Simulation summary

Crystal; Symmetry; Theory; Result
CaCr2S4; Imma; DFT (r2SCAN); "electron density of states mass 0.38 m_e; effective density of conduction states at 300 K 5.9e+18 per cm³; distance to the next conduction band of its spin 0.13 eV; distance to the conduction bottom of the other spin 0.13 eV; hole mass 2.2 m_e; hole density of states mass 3.1 m_e"
ZnBeS2; No. 31; DFT (r2SCAN); "electron density of states mass 0.45 m_e; effective density of conduction states at 300 K 7.7e+18 per cm³; distance to the next conduction band 0.61 eV; hole mass 0.70 m_e; hole density of states mass 2.0 m_e; effective density of valence states at 300 K 7.2e+19 per cm³"
Ba5WN5; C2/m; r2SCAN+rVV10; "electron density of states mass 2.5 m_e; effective density of conduction states at 300 K 1e+20 per cm³; distance to the next conduction band 0.20 eV; hole mass 1.8 m_e; hole density of states mass 4.0 m_e; effective density of valence states at 300 K 2e+20 per cm³"
C6H6N4O4; No. 2; r2SCAN+rVV10; "electron density of states mass 7.4 m_e; effective density of conduction states at 300 K 5.1e+20 per cm³; distance to the next conduction band 0.13 eV; hole mass 5.3 m_e; hole density of states mass 7.5 m_e; effective density of valence states at 300 K 5.2e+20 per cm³"
C14H16CdN10O8; P-1; r2SCAN+rVV10; "electron density of states mass 5.4 m_e; effective density of conduction states at 300 K 3.1e+20 per cm³; distance to the next conduction band 0.08 eV; hole mass 2.4 m_e; hole density of states mass 3.7 m_e; effective density of valence states at 300 K 1.8e+20 per cm³"
NaScS2; No. 166; DFT (r2SCAN); "electron density of states mass 2.0 m_e; effective density of conduction states at 300 K 7e+19 per cm³; distance to the next conduction band 1.65 eV; hole mass 0.75 m_e; hole density of states mass 1.7 m_e; effective density of valence states at 300 K 5.5e+19 per cm³"
C14H18CuN4O14; P-1; r2SCAN+rVV10; "electron density of states mass 14 m_e; effective density of conduction states at 300 K 1.3e+21 per cm³; distance to the next conduction band of its spin 1.03 eV; distance to the conduction bottom of the other spin 1.06 eV; hole density of states mass 10 m_e; effective density of valence states at 300 K 8.3e+20 per cm³"
GeO2; No. 155; DFT (r2SCAN); "electron density of states mass 0.48 m_e; effective density of conduction states at 300 K 8.4e+18 per cm³; distance to the next conduction band 3.35 eV; hole mass 2.8 m_e; hole density of states mass 2.7 m_e; effective density of valence states at 300 K 1.1e+20 per cm³"
Fe3B7O14; No. 9; r2SCAN+U; "electron density of states mass 22 m_e; effective density of conduction states at 300 K 2.7e+21 per cm³; distance to the next conduction band of its spin 0.00 eV; distance to the conduction bottom of the other spin 2.34 eV; hole density of states mass 20 m_e; effective density of valence states at 300 K 2.3e+21 per cm³"
Tl2NpO2Cl4; No. 12; r2SCAN+rVV10; "electron density of states mass 8.4 m_e; effective density of conduction states at 300 K 6.2e+20 per cm³; distance to the next conduction band of its spin 0.02 eV; distance to the conduction bottom of the other spin 0.46 eV; hole density of states mass 23 m_e; effective density of valence states at 300 K 2.7e+21 per cm³"
Na2MoF6; No. 136; r2SCAN+U; "electron density of states mass 14 m_e; effective density of conduction states at 300 K 1.3e+21 per cm³; distance to the next conduction band of its spin 0.00 eV; distance to the conduction bottom of the other spin 1.15 eV; hole mass 49 m_e; hole density of states mass 14 m_e"
Cs4NaNp3O12; No. 71; DFT (r2SCAN); "electron density of states mass 17 m_e; effective density of conduction states at 300 K 1.7e+21 per cm³; distance to the next conduction band of its spin 0.53 eV; distance to the conduction bottom of the other spin 0.01 eV; hole density of states mass 14 m_e; effective density of valence states at 300 K 1.3e+21 per cm³"
Cs3BaCa2H9; No. 164; DFT (r2SCAN); "electron density of states mass 1.0 m_e; effective density of conduction states at 300 K 2.6e+19 per cm³; distance to the next conduction band 0.87 eV; hole mass 1.6 m_e; hole density of states mass 3.8 m_e; effective density of valence states at 300 K 1.9e+20 per cm³"
2H-BaNiO3; No. 194; r2SCAN+U; "electron density of states mass 6.7 m_e; effective density of conduction states at 300 K 4.4e+20 per cm³; distance to the next conduction band 0.00 eV; hole mass 3.6 m_e; hole density of states mass 5.6 m_e; effective density of valence states at 300 K 3.4e+20 per cm³"
C18H14AuCl2PS; No. 2; r2SCAN+rVV10; "electron density of states mass 11 m_e; effective density of conduction states at 300 K 8.8e+20 per cm³; distance to the next conduction band 0.00 eV; hole mass 18 m_e; hole density of states mass 8.6 m_e; effective density of valence states at 300 K 6.3e+20 per cm³"
Na2CdHfO4; No. 10; DFT (r2SCAN); "electron density of states mass 0.39 m_e; effective density of conduction states at 300 K 6.1e+18 per cm³; distance to the next conduction band 1.02 eV; hole mass 1.4 m_e; hole density of states mass 2.9 m_e; effective density of valence states at 300 K 1.3e+20 per cm³"
α-Mg2P2O7; No. 14; DFT (r2SCAN); "electron density of states mass 0.48 m_e; effective density of conduction states at 300 K 8.4e+18 per cm³; distance to the next conduction band 2.08 eV; hole mass 3.6 m_e; hole density of states mass 4.3 m_e; effective density of valence states at 300 K 2.2e+20 per cm³"
C6H18Si2Te; No. 15; r2SCAN+rVV10; "electron density of states mass 1.9 m_e; effective density of conduction states at 300 K 6.5e+19 per cm³; distance to the next conduction band 0.00 eV; hole mass 4.0 m_e; hole density of states mass 3.9 m_e; effective density of valence states at 300 K 1.9e+20 per cm³"
AmSbO4; No. 14; DFT (r2SCAN); "electron density of states mass 2.0 m_e; effective density of conduction states at 300 K 7.2e+19 per cm³; distance to the next conduction band of its spin 0.06 eV; hole mass 45 m_e; hole density of states mass 20 m_e; effective density of valence states at 300 K 2.3e+21 per cm³"
Al2Po3; No. 44; r2SCAN+rVV10; "electron density of states mass 0.091 m_e; effective density of conduction states at 300 K 6.9e+17 per cm³; distance to the next conduction band 1.06 eV; hole mass 0.52 m_e; hole density of states mass 0.89 m_e; effective density of valence states at 300 K 2.1e+19 per cm³"
K3Ba2US6; C2/m; r2SCAN+rVV10; "electron density of states mass 11 m_e; effective density of conduction states at 300 K 9.3e+20 per cm³; distance to the next conduction band of its spin 0.03 eV; hole density of states mass 21 m_e; effective density of valence states at 300 K 2.4e+21 per cm³; distance to the next valence band of its spin 0.51 eV"
KNdSiS4; P21; r2SCAN+rVV10; "electron density of states mass 2.0 m_e; effective density of conduction states at 300 K 7e+19 per cm³; distance to the next conduction band 0.50 eV; hole mass 1.1 m_e; hole density of states mass 4.6 m_e; effective density of valence states at 300 K 2.4e+20 per cm³"
Cs2Ag3CeF12; No. 5; DFT (r2SCAN); "electron density of states mass 6.9 m_e; effective density of conduction states at 300 K 4.5e+20 per cm³; distance to the next conduction band of its spin 0.19 eV; hole mass 5.3 m_e; hole density of states mass 5.2 m_e; effective density of valence states at 300 K 3e+20 per cm³"
C6N4S2Cl2; No. 14; r2SCAN+rVV10; "electron density of states mass 3.4 m_e; effective density of conduction states at 300 K 1.6e+20 per cm³; distance to the next conduction band 0.00 eV; hole mass 7.4 m_e; hole density of states mass 7.2 m_e; effective density of valence states at 300 K 4.9e+20 per cm³"
ZnSO4; I-4; DFT (r2SCAN); "electron density of states mass 0.58 m_e; effective density of conduction states at 300 K 1.1e+19 per cm³; distance to the next conduction band 3.48 eV; hole mass 5.6 m_e; hole density of states mass 19 m_e; effective density of valence states at 300 K 2.1e+21 per cm³"
Pb4Hf2Sb2O13; Imm2; DFT (r2SCAN); "electron density of states mass 0.36 m_e; effective density of conduction states at 300 K 5.5e+18 per cm³; distance to the next conduction band 1.79 eV; hole mass 1.4 m_e; hole density of states mass 1.6 m_e; effective density of valence states at 300 K 4.9e+19 per cm³"
Na2Li2TcO4; No. 12; DFT (r2SCAN); "electron density of states mass 15 m_e; effective density of conduction states at 300 K 1.5e+21 per cm³; distance to the next conduction band of its spin 0.23 eV; hole mass 30 m_e; hole density of states mass 21 m_e; effective density of valence states at 300 K 2.4e+21 per cm³"
NaCoTiSe3; No. 11; DFT (r2SCAN); "electron density of states mass 1.3 m_e; effective density of conduction states at 300 K 3.8e+19 per cm³; distance to the next conduction band of its spin 0.05 eV; hole mass 1.9 m_e; hole density of states mass 3.1 m_e; effective density of valence states at 300 K 1.4e+20 per cm³"
C16H21AlClN; No. 2; r2SCAN+rVV10; "electron density of states mass 4.6 m_e; effective density of conduction states at 300 K 2.5e+20 per cm³; distance to the next conduction band 0.01 eV; hole mass 6.2 m_e; hole density of states mass 4.6 m_e; effective density of valence states at 300 K 2.5e+20 per cm³"
InGeWO6; No. 102; r2SCAN+U; "electron density of states mass 5.0 m_e; effective density of conduction states at 300 K 2.8e+20 per cm³; distance to the next conduction band of its spin 0.13 eV; hole mass 4.2 m_e; hole density of states mass 9.5 m_e; effective density of valence states at 300 K 7.3e+20 per cm³"
Cs3Ge2Br7; No. 139; r2SCAN+rVV10; "electron density of states mass 0.84 m_e; effective density of conduction states at 300 K 1.9e+19 per cm³; distance to the next conduction band 0.00 eV; hole mass 0.15 m_e; hole density of states mass 0.43 m_e; effective density of valence states at 300 K 7.1e+18 per cm³"
Ni2GaO2(BO3); No. 55; r2SCAN+U; "electron density of states mass 8.2 m_e; effective density of conduction states at 300 K 5.9e+20 per cm³; distance to the next conduction band of its spin 0.02 eV; hole mass 3.0 m_e; hole density of states mass 4.4 m_e; effective density of valence states at 300 K 2.3e+20 per cm³"